First-principles data

[optB88-vdW//rev-vdW-DF2] the reaction CH2CH* → C2H2* + H* on Ru(0001) (remark: not checked against measurements): reaction energy for separately adsorbed reactants and products = -0.45 eV